First-principles data

DFT-HSE06 gives the In_Ga–Fe_Ga pair in wurtzite GaN [No. 186] (charge 0, spin 5/2, about Cs symmetry, nucleus: Ga with 4 N at 1.93 to 1.96 Å, 3.22 Å from the atom with the most spin, mean of 2 alike) a CQ(⁶⁹Ga) of -4.00 MHz, a η of 0.89, an atomic spin population (Voronoi partitioning) of 0.010 electrons, a l = 0 projected spin population in the atom's PAW sphere of 0.002 electrons, a PAW-sphere p spin population of the atom of 0.006 electrons and a d-projected spin magnetization within the atom's PAW sphere of 0.004 electrons.

PBEsol on HSE06 geometries predicts that the N_O–Li_Ga pair in β-Ga₂O₃ (charge +2, spin 1/2, on the Ga site with 4 O at a mean 1.84 Å and the O site with 3 Ga at a mean 1.87 Å, about C1 symmetry, nucleus: Ga with 4 O at 1.83 to 1.88 Å, 5.49 Å from the atom with the most spin) has a CQ(⁶⁹Ga) of 14.4 MHz and an atomic spin population (Voronoi partitioning) of 0.002 electrons.

DFT-HSE06 gives the Si_C–Ga_Si pair in 4H-SiC [No. 186] (4H polytype, charge 0, spin 1/2, on the hexagonal site of Si and the quasi-cubic site of C, about Cs symmetry, nucleus: Ga with 3 C at 1.95 to 1.96 Å and 1 Si at 2.29 Å, part of the defect, 2.29 Å from the atom with the most spin) a CQ(⁶⁹Ga) of 51.0 MHz, a η of 0.05, an atomic spin population (Voronoi partitioning) of 0.159 electrons, a PAW-sphere p spin population of the atom of 0.114 electrons and a d-projected spin magnetization within the atom's PAW sphere of 0.020 electrons.

DFT-HSE06 predicts that the Zn_Ga–W_In pair in InGaZnO₄ [No. 10] (Ga and Zn ordered in rows, charge +1, spin 1/2, on the In site with 6 O at a mean 2.19 Å, about C1 symmetry, nucleus: Ga with 5 O at 1.86 to 2.12 Å, 3.64 Å from the atom with the most spin) has a CQ(⁶⁹Ga) of 18.7 MHz, a η of 0.14, an atomic spin population (Voronoi partitioning) of 0.003 electrons, a l = 0 projected spin population in the atom's PAW sphere of 0.002 electrons and a PAW-sphere p spin population of the atom of 0.002 electrons.

DD-PBE0 on HSE06 geometries predicts that the Hᵢ–Ga_Sn pair in rutile SnO₂ [No. 136] (charge +1, spin 1/2, about C1 symmetry, nucleus: Ga with 6 O at 1.88 to 2.25 Å, part of the defect, 2.25 Å from the atom with the most spin) has a CQ(⁶⁹Ga) of 21.1 MHz and an atomic spin population (Voronoi partitioning) of -0.005 electrons.

r2SCAN on HSE06 geometries predicts that the Zn_Al–Ga_Al pair in alpha-Al₂O₃ (charge +1, spin 1, about C1 symmetry, nucleus: Ga with 6 O at 1.88 to 2.08 Å, part of the defect, 4.92 Å from the atom with the most spin) (remark: HSE06, which gave the structure, may spread the hole too far) has a CQ(⁶⁹Ga) of 13.2 MHz and an atomic spin population (Voronoi partitioning) of -0.001 electrons.